First-principles data

crystal  symmetry  theory  volume [Å³/atom]
Hf3Se5Te  R3  r²SCAN+D3(BJ)  26.4
BaPtAuIn  R3m  DFT (PBEsol)  25.8